Calculated properties

## AlH(CH3)2(ad) → Al(CH3)2(ad) + H(ad) on Al/Ni-terminated NiAl(110) precovered with 7.5 × 10¹⁴ Cl atoms/cm², lateral cell area: 0.94 nm²
rev-vdW-DF2 results
remark: the saddle has no imaginary mode on a rigid slab; the saddle is mainly another motion than the bond's breaking
d_TS(Al-H), breaking bond: 1.97 Å
net Bader charge of the adsorbate at the transition state: 0.36 e
ZPE difference between transition state and initial state: -0.02 eV